compound  system  functional  remark  result
fluorine incorporated in place of oxygen in a low-density amorphous InGaZnO₄ network (mass density 5.53 g/cm³)  n-type limit (EF at the CBM), ½F₂ and ½O₂ reservoirs, O site with pre-defect bonds to In of 2.13, 2.16, 2.22 and 2.34 Å  HISS  a learned potential made the glass; not checked against measurements; one site in one model; the ion has left its site, so it's more like an interstitial near a neutral vacancy; includes a lasting rearrangement of the glass  formation energy in charge state -1 -0.67 eV
N-doped amorphous In-Ga-O (one N_O, In:Ga = 1:5)  O site originally coordinated by three Ga at 1.84, 1.90 and 1.98 Å, Fermi level at the CBM, relative to ½N₂ and ½O₂  HSE06  a learned potential made the glass; not checked against measurements, and a related check on crystals missed; one site in one model; includes a lasting rearrangement of the glass  formation energy in charge state -1 3.41 eV
Ti(NH₃)I on the N/Ti-terminated (100) surface of TiN  -  rev-vdW-DF2  this method missed its lab check  reaction energy to form it from solid titanium and gaseous HI, NH₃ and H₂ -1.86 eV
Pt(CH3)2Cp adsorbed on Si-terminated PtSi(011) (axes b < a < c)  -  RPBE//rev-vdW-DF2  the same calculation in rev-vdW-DF2 missed its lab check  ΔEf (vs. Pt(s), CH₄(g), H₂(g)) 8.22 eV
Hf(CH3O)(MeCp)2(CH3)(NH2) adsorbed on Hf/N-terminated HfN(100)  -  RPBE//rev-vdW-DF2  the same calculation in rev-vdW-DF2 missed its lab check; the program warned about an electronic state; some starts fell apart, so it may be short-lived  ΔEf (vs. Hf(s), CH₄(g), H₂O(g), NH₃(g), H₂(g)) 13.42 eV
N-doped amorphous Ga-Zn-O (one N_O, Ga:Zn = 1:5)  O site originally coordinated by Ga (1.81 Å) and two Zn (1.86, 1.92 Å), EF at the CBM, referenced to ½N₂ and ½O₂  DD-PBE0  a learned potential made the glass; not checked against measurements, and a related check on crystals missed; one site in one model  formation energy in charge state -1 3.55 eV
CHCCH on the (110) surface of molybdenum  -  optB88-vdW//rev-vdW-DF2  the same calculation in rev-vdW-DF2 missed its lab check  formation energy (reference species: CH₄(g), H₂(g)) 2.14 eV
cyclo[CH(SiH)CHCHCHCH] adsorbate on tetragonal MoSi₂(112) with Si termination  -  rev-vdW-DF2  this method missed its lab check; the surface itself rearranges  formation energy relative to SiH₄(g), CH₄(g) and H₂(g) 4.41 eV
near-interface oxygen vacancy in a-SiO₂/a-InGaZnO₄, structural model 2  interface 1, depth 0.5 Å into a-InGaZnO₄, CN(In) = 1, CN(Si) = 1, CN(Zn) = 1, Fermi energy at the a-InGaZnO₄ VBM, molecular O₂ as reference  r2SCAN  one site in one model; includes a wider rearrangement of the stack; not converged with the cell's size; a lower structure may be missing; not checked against measurements  defect formation energy in charge state +2 1.22 eV
interstitial hydrogen near the interface between GeO₂ and Ge(001)  1.7 Å into the amorphous GeO2 from interface 1, bonded to 1 O at charge +1, bonded to 1 H at charge -1, Fermi level at the VBM of Ge, against H2 molecules  HSE06  one site in one model; the H stays a proton, with its electrons on the stack's own atoms; not checked against measurements  defect formation energy in charge state 0 0.68 eV
CCN(ads) on Mo₃Si(110) with Si termination  -  RPBE//rev-vdW-DF2  the same calculation in rev-vdW-DF2 missed its lab check  formation energy relative to CH₄(g), NH₃(g) and H₂(g) 4.80 eV
absorbed moisture (a single H2O, molecular or as two -OH groups) in amorphous indium-gallium-zinc oxide with a metal atom ratio of 1:4:1  at a site beside a void where it rests at charge 0 as two hydroxyls, with O bonded to Ga at 2.01 Å, In at 2.11 Å, and O bonded to Ga at 1.93 Å, In at 2.33 Å, Fermi level at the conduction band minimum, against water vapour  HISS  a learned potential made the glass; not checked against measurements, and a related check on crystals missed; without dispersion; one site in one model  formation energy in charge state 0 -0.73 eV